Simulation summary

Q: What does r²SCAN+rVV10 give for hafnium monofluoride (HfF) (R-3m, #166)?
A: The formation enthalpy is -2.44 eV atom⁻¹.

Task: estimate the r2SCAN result for SnMnS3 (R3c, #161).
Answer: formation enthalpy -0.67 eV atom⁻¹

Q: What does r²SCAN+U give for VLiO2 (P3m1, #156)?
A: The formation enthalpy is -2.44 eV atom⁻¹.

Task: estimate the HSE06 result for PtAgKO2 (Cmcm, #63).
Answer: formation enthalpy -0.73 eV atom⁻¹

Q: What does r2SCAN give for YGd2H4 (I4/mmm, #139)?
A: The formation enthalpy is -0.62 eV atom⁻¹.

Task: estimate the r2SCAN result for Be3CuTa2 (R-3m, #166).
Answer: formation enthalpy -0.16 eV atom⁻¹

Task: estimate the r²SCAN+rVV10 result for In2Mg2Se5 (P-3m1, #164).
Answer: formation enthalpy -1.03 eV atom⁻¹

Task: estimate the r²SCAN+U result for NiCs3Cl5 (C2/m, #12).
Answer: formation enthalpy -1.84 eV atom⁻¹

Task: estimate the r²SCAN+U result for CrCo2LiO4 (C2/c, #15).
Answer: formation enthalpy -1.78 eV atom⁻¹

Q: What does r2SCAN give for PbSnS3 (Cmce)?
A: The formation enthalpy is -0.51 eV atom⁻¹.

Q: What does rev-vdW-DF2 give for BeTlCl4 (P-3, #147)?
A: The formation enthalpy is -1.24 eV atom⁻¹.

Q: What does HSE06 give for aurous chloride (AuCl) (I41/amd, #141)?
A: The formation enthalpy is -0.29 eV atom⁻¹.
As measured, it has a formation enthalpy of -36.4 kJ/mol, or -0.189 eV/atom (298 K).